Calculated properties

At the ωB97X-D3(BJ) level, the gas-phase ligand exchange Co(tmeda)Cl2 + AlI3 → Co(tmeda)ClI + AlClI2 (tmeda: tetramethylethylenediamine) shows a S(products) − S(reactants) at 298 K and 1 bar of 12.3 J/(mol K) and a zero-point vibrational energy contribution to the heat of reaction of 0.7 kJ/mol.
At the r2SCAN ΔSCF on r2SCAN+rVV10 geometries level, an N atom (in C2H7NSi; bonded to 2 C and Si) of the adsorbed product of the step N-SiH(NMe2)2* + H → N-SiH(NMe2)* + HNMe2 (earlier: SiH(NMe2)3 binds at N-H and loses NMe2 as HNMe2) on β-Si₃N₄(0001) surface with 6.0 NH₂ and 6.0 NH groups per nm² (0.67 nm⁻² coverage) (remark: not checked against measurements; the product may have lower forms) shows a N 1s binding energy shift with respect to N bound to 2 C and one Si in gaseous tris(dimethylamino)silane of -1.00 eV, an initial-state contribution to the N 1s core-level shift relative to N bonded to 2 C and Si in gas-phase SiH(NMe2)3 of 0.13 eV and a final-state contribution to the N 1s core-level shift vs. N bonded to 2 C and Si in gas-phase SiH(NMe2)3 of -1.13 eV.
According to HISS, O interstitial near the interface of SiO₂ and Si₀.₇₅Ge₀.₂₅(001) strained to Si (1.9 Å into the amorphous SiO2 from interface 1, bonded to 1 Ge + 2 Si at charge +1, bonded to 2 Si at charge -2, Fermi level at the VBM of Si0.75Ge0.25, against O2 molecules) (remark: one site in one model; not converged with the cell's size; not checked against measurements) has a ΔE_f, charge state -2 of -0.51 eV.
According to HSE, B on Ga's site next to interstitial H in zinc-blende GaAs (F-43m) (charge 0, spin 1/2, about C3v symmetry, nucleus: As with 1 H at 2.02 Å and 3 Ga at 2.42 to 2.43 Å, with the most spin) (remark: the isotropic part lacks core polarization; in a test radical the isotropic part was over 25% off the all-electron value) has a ⁷⁵As isotropic hyperfine coupling constant a_iso of 246 MHz and an axial hyperfine interaction parameter b for ⁷⁵As (where A∥ = a + 2b) of 207 MHz.
According to PBEsol on HSE06 geometries, a Ga dangling bond (backed by three N) with Si in place of the Ga (charge +1; spin moment 1 μB; 1.0 Å into the GaN from the interface at the Ga face (0001) of GaN; nearest its centre are Si at 0.0 Å, N at 1.8 Å and N at 1.8 Å) in a stack of Al₂SiO₅/GaN(0001) (remark: atoms' shifts narrowly missed their lab check; one small model of the interface) has an initial-state N 1s core-level shift (CLS) in binding energy due to the defect for a single atom at 1.8 Å from its centre (3rd highest in value of 3 inequivalent sites there) of 0.83 eV, an initial-state ΔBE(N 1s) due to the defect (single atom, 2nd highest ΔBE of 3 site types 1.8 Å from defect center) of 0.96 eV, a change in N 1s binding energy on introducing the defect (initial-state model, single-atom value, highest among 3 kinds of site 1.8 Å from the defect centre) of 1.09 eV, an initial-state contribution to the defect-induced Ga 2p binding-energy shift ΔE_B of an individual atom 3.1 Å from the defect center (algebraically lower of 2 distinct shifts at that distance) of 0.52 eV, a defect-induced Ga 2p BE shift without final-state effects (one atom 3.1 Å from the defect center, higher signed value of the 2 site types there) of 0.63 eV and a defect-induced Ga 2p BE shift without final-state effects (mean of 6 atoms 3.2 Å from the defect center, lower signed value of the 2 site types there) of 0.58 eV.
At the DD-r2SCAN level, Ti on In's site next to a vacancy of O in bixbyite In2O3 (Ia-3) (on the In site with 6 O neighbours at a mean 2.19 Å, net spin 1 μB at charge +2 and 0 μB at charge +1, in a metastable form at charge +1) (remark: a lower state was found; one charge is never the lowest (negative U); the pair isn't bound at some charges; from an extrapolated curve; such values missed their lab check) shows an E_rel (q = +1, from the q = +2 geometry) of 0.50 eV and a Huang–Rhys factor in charge state +1, starting from the geometry of charge state +2 of 21.
At the optB88-vdW//rev-vdW-DF2 level, the reaction H2O* → OH* + H* on Mo(110) precovered with 3.6 PF3 per nm² (1.12 nm² cell) (remark: the same calculation in rev-vdW-DF2 missed its lab check on clean surfaces' barriers) shows a forward barrier E_a,fwd, referenced to the adsorbed reactant of 0.49 eV, a reverse barrier height, E_b,rev, from products at infinite separation on the surface of 1.71 eV and a transition-state destabilization relative to the clean surface, both energies referenced to the gas (positive = less stable) of -0.29 eV.
At the r2SCAN ΔSCF level, the As-vacancy pair (AsGe–VO) in rutile germania (charge -1, atom: As with 5 O at 1.94 to 2.01 Å, part of the defect) (remark: such values missed their lab check) shows an As 3d core-level shift with respect to As_Ge in the +1 charge state of -2.63 eV, an initial-state As 3d binding-energy shift with respect to the As_Ge defect with charge +1 of -2.91 eV and a final-state relaxation contribution to the As 3d BE shift (reference: As on the Ge sublattice at charge +1) of 0.28 eV.
At the DD-PBE0 on HSE06 geometries level, the Li-vacancy pair (LiZn–VZn) in B4 zinc oxide (charge -1, spin 1, about C1 symmetry, nucleus: O with 3 Zn at 2.00 to 2.02 Å, 3.68 Å from the atom with the most spin) shows a ¹⁷O A_iso of -26.2 MHz, a ¹⁷O dipolar hyperfine coupling T (A∥ = a_iso + 2T) of -62.2 MHz, a ¹⁷O nuclear quadrupole coupling e²Qq/h of -12.9 MHz and an atomic spin population (Voronoi partitioning) of 0.841 electrons.
According to r2SCAN with semicore states, an O atom (bonded to 1 In and 2 Ga at 1.86 to 2.09 Å) in amorphous In-Ga-Zn oxide (In:Ga:Zn = 1:3:6) (defect-free, quenched sample 7) (remark: such values missed their lab check; a learned potential made the glass) has a nuclear quadrupole coupling constant C_Q of ¹⁷O of 5.71 MHz.
At the r2SCAN+rVV10 level, a gain peak (mostly the C-C stretch of CH3 bonded to C) in the infrared difference spectrum (after less before, reacting groups only, field normal to the surface, 20 cm-1 line width) of the step Si-H* + Ir(acac)3 → Si-Ir(acac)2* + Hacac on hydrogen-terminated silicon (100)-(2×1) with one hydrogen atom at each end of every dimer (in-plane cell area of 1.2 nm²) (remark: not checked against measurements; the product may have lower forms) shows an infrared intensity per cell of a single line as high as the gain peak of 4.2 km/mol.
At the rev-vdW-DF2//r2SCAN+rVV10 level, PH₃ on the fully Ge–H terminated Ge(110) surface (molecular adsorption, coverage 0.74 nm⁻²) (remark: not checked against measurements) shows an adsorbate binding energy E_b (more negative = stronger binding) of -0.15 eV.
According to HSE, O-site Se (SeO) in cubic dysprosia (Ia3̄) (using elemental reference phases for the atomic chemical potentials) (remark: the guest's 4f shell is frozen; not checked against measurements) has a formation energy with the Fermi level at midgap of 5.04 eV, a thermodynamically stable charge state at E_F = E_VBM + E_g/2 of 0.00 e, a formation energy in the +4 charge state with the Fermi level at the valence band maximum of -1.23 eV, a formation energy in the +2 charge state with the Fermi level at the valence band maximum of 1.26 eV, a formation energy in the 0 charge state with the Fermi level at the valence band maximum of 5.04 eV and a formation energy in the -1 charge state with the Fermi level at the valence band maximum of 10.18 eV.
According to r2SCAN+rVV10 with HSE06 band edges, Ir on Al's site in In3AlAs4 (P-43m) (an ordered alloy) has a ZPL position for hole capture by a center of charge 0 of 0.68 eV, a lattice relaxation energy for hole capture by the 0 charge state of 0.12 eV, an average vibrational quantum for hole capture by a center of charge 0 of 20 meV, a lower bound on the Huang–Rhys factor S for hole capture in charge state 0 of 6.3, a classical barrier for nonradiative hole capture in charge state 0 of 0.63 eV and a PL FWHM (300 K, hole capture, initial charge 0) of 0.19 eV.
According to binary-encounter-Bethe (BEB) theory on G0W0 levels//ωB97X-D3(BJ), gaseous MoF5(SH) (name: pentafluoro(sulfanyl)molybdenum) (remark: not checked against measurements) has a maximum total ionisation cross section by electron impact of 13.5 Å² and a position of the maximum in the electron ionisation cross-section of 102 eV.
At the r2SCAN on HSE06 geometries level, Al-site Cr (CrAl) in wurtzite aluminum nitride (P6₃mc) (charge -1, spin 2, about C3v symmetry, nucleus: Cr with 4 N at 2.03 to 2.07 Å, part of the defect and with the most spin) shows an atomic spin population (Voronoi partitioning) of 3.515 electrons.
According to r²SCAN, a B interstitial defect (Bᵢ) in tetragonal AlN₂Ti (I4₁/amd) (most favorable position, B surrounded by 3 N and 1 Al atoms) has a lowest of the three local vibrational mode energies of B (host atoms fixed) of 98 meV, a B LVM energy (middle of 3 modes, fixed host) of 100 meV and a highest of the three localised-mode energies of boron (frozen host) of 107 meV.
At the r2SCAN ΔSCF level, Ti-site Mo (MoTi) in antiferrodistortive STO (charge +2, atom: O with 1 Mo at 1.90 Å, 1 Ti at 2.08 Å and 4 Sr at 2.71 to 2.92 Å, 1.9 Å from the defect) (remark: such values missed their lab check) shows an oxygen 1s core-electron binding energy minus its value at the same site in the defect-free lattice of 0.53 eV, an O 1s core-level shift with respect to the site-averaged pristine bulk value of 0.53 eV, an O 1s BE shift due to initial-state effects, relative to the same lattice site in the pristine bulk of 0.68 eV and a core-hole screening component of the oxygen 1s XPS chemical shift vs. the same crystallographic site in the defect-free crystal of -0.15 eV.
At the rev-vdW-DF2 level, Ir(CH₂CHCH₂)(CO)₃ on Ir(100) shows a ZPE change on adsorption of -0.01 eV, a net adsorbate charge (Bader partitioning of the electron density) of -0.25 e, a ΔWF on adsorption, 1.86 nm² per adsorbate of -0.13 eV and an ω_max of the adsorbate (harmonic) of 3059 cm-1.
At the PBEsol on rescaled r2SCAN geometries level, Cl bound to the Al vacancy in trigonal Al₃Ni₂ (P3̄m1) (of the inequivalent Al sites the lowest, Cl surrounded by 3 Al and 1 Ni, displaced host Ni) (remark: not checked against measurements; the lowest interstitial has a host atom off its site, which may take a high barrier to reach; in the undisturbed crystal it would dissolve less, bind to vacancies much more strongly and perhaps move faster; includes the vacancy's move to another kind of site) shows a binding energy of interstitial chlorine to the vacancy excluding ZPE (positive for attraction) of 2.42 eV and an energy released when the vacancy captures an interstitial Cl atom (positive if exothermic, with r²SCAN zero-point correction) of 2.42 eV.
According to r²SCAN, Ga-site P (PGa) in luzonite-type AlAs₄Ga₃ (alloy with ordered site occupancies) has a number of unpaired electrons (q = +2) of 0.0, a number of unpaired electrons (q = +1) of 1, a number of unpaired electrons (q = 0) of 0.0, a number of unpaired electrons (q = -1) of 1, an on-site magnetic moment of P in the +1 charge state, integrated over the PAW sphere of 0.10 Bohr magnetons and an on-site magnetic moment of P in the -1 charge state, integrated over the PAW sphere of 0.17 Bohr magnetons.
At the r2SCAN with semicore states level, an O atom (bonded to 4 In at 2.11 to 2.33 Å) in amorphous In-Zn-O with In:Zn = 5:1 (defect-free quenched configuration #6) (remark: such values missed their lab check; a learned potential made the glass) shows a nuclear quadrupole coupling constant C_Q of ¹⁷O of 2.42 MHz.
At the r2SCAN+rVV10 level, individual Sc atom on a free-standing 1H-WS₂ membrane with a defect cut from its upper face by removing one W and three S atoms bonded to it (adsorption from the upper side, 77 sheet atoms per supercell) shows a HOMO energy referenced to vacuum at the atom-bearing face of -5.52 eV and an energy of the lowest unoccupied state referenced to the atom-side vacuum level of -5.17 eV.
According to optB88-vdW//rev-vdW-DF2, the reaction CH2CCH2* → CH2CCH* + H* on Mo/Si-terminated tetragonal MoSi2(110) (remark: the same calculation in rev-vdW-DF2 missed its lab check) has a forward barrier E_a,fwd, referenced to the adsorbed reactant of 0.61 eV and an apparent activation energy relative to the gas-phase reactant of -1.71 eV.
According to TASK, an N dangling bond (backed by two Si) with S in place of the N near the interface of Si₂N₂O on Si(001) (a-Si₂N₂O side of interface 1, d = 0.4 Å) (remark: one site in one model; one charge is only metastable; a nearby site is lower; a lower state of another sort isn't counted; includes a wider rearrangement of the stack; its depth differs with its charge; the same calculation in HSE06 missed its lab check) has a thermodynamic charge-state transition energy (+1/0) from the top of the silicon valence band of -1.41 eV.
According to HSE06 ΔSCF on r2SCAN+rVV10 geometries, a surface Hf atom (bonded to 6 O, and to O of the adsorbate; 1.6 Å below the adsorbate-free surface's top heavy atom; one of 3 alike) beside intact adsorbed Co(CO)3(NO) on (1̄11)-oriented monoclinic HfO₂ after surface hydroxylation (2.3 × 10¹⁴ terminal and 2.3 × 10¹⁴ bridging OH groups/cm²) (0.76 nm⁻² coverage) (remark: its lab check passed, but had no case like this; a bond of the surface opens; less sure for a transition metal in a compound) has a Hf 4f7/2 CLS relative to the substrate component of 0.22 eV.
At the PBEsol on r2SCAN geometries level, interstitial La in amorphous Al₃O₃N (most stable site in each amorphous cell, cell-averaged) (remark: not checked against measurements; a learned potential made the glass) shows a trap level E_t − E_v (3+/+) of 2.20 eV.
According to r2SCAN+rVV10, antipolar orthorhombic (Pbca) HfO2 with Y on 6.25% of the cation sites and V on 6.25% of the cation sites (stress-free, one quasi-random Hf28Y2V2O64 cell) has a volume per cation of 32.81 Å3.
At the r2SCAN molecular dynamics level, one impact of a neutral 25 eV H atom on amorphous SiO2 with 4.1 Si-CH3 per nm² (incident along the normal, on a line that passes 0.98 Å from H 1.2 Å above the top and 1.54 Å from H 1.4 Å above the top, slab at 0 K) (remark: one trajectory, not a mean; a learned potential made the glass) shows a projectile–C distance of closest approach of 1.65 Å, a projectile–H distance of closest approach of 0.99 Å, a projectile–O distance of closest approach of 0.81 Å, a projectile–Si distance of closest approach of 0.97 Å, a maximum recoil energy E_r,max of O slab atoms of 0.38 eV and a maximum recoil energy E_r,max of Si slab atoms of 0.42 eV.
According to r²SCAN, interstitial K near the Si₄O₅N₂/Si(001) interface (0.3 Å into the Si from interface 2, bonded to 1 H + 2 N + 6 O at charge +1, bonded to 1 H + 2 N + 2 O + 2 Si at charge -1) (remark: one site in one model; one charge is only metastable; includes a wider rearrangement of the stack; its depth differs with its charge; the same calculation in HSE06 missed its lab check) has a thermodynamic charge-state transition energy (+1/0) from the top of the silicon valence band of 2.85 eV and a thermodynamic charge-state transition energy (+1/-1) from the top of the silicon valence band of 1.85 eV.
At the r2SCAN+rVV10 level, a surface Co atom (bonded to 7 Si, and to Cl and Mo of the adsorbate; 0.4 Å below the adsorbate-free surface's top heavy atom) beside reacted MoOCl4 (split into Cl2MoO (on Co and Si), Cl (on Si) and Cl (on Co and Si)) on Si-terminated bare CoSi₂(111) surface (outermost trilayer Si-Co-Si) (0.91 nm⁻² coverage) (remark: other products may be lower) shows a d_min(Co–Si) of 2.35 Å, a distance from Co to its farthest bonded Si neighbor of 2.46 Å, a length of the Co-Cl bond to the adsorbed species of 2.42 Å and a length of the Co-Mo bond to the adsorbed species of 2.59 Å.
According to PBEsol ΔSCF on r2SCAN+rVV10 geometries, an O atom (in C5O5W; bonded to C, and to Ru of the surface; one of 2 alike) of the adsorbed product of the step W(CO)6 → W(CO)5* + CO* on clean Ru(0001) surface (0.99 nm⁻² coverage) (remark: its lab check passed, but had no case like this; the product may have lower forms) has an O 1s core-level binding energy relative to E_F (calibrated against one experimental peak) of 531.23 eV.